* Ba1 Mn1 O6 Sr1 Zr1 in Pmmm: DFT-PBE (remark: not the ground state) mean interatomic distance between barium and its 12 nearest neighbouring atoms 2.870 Å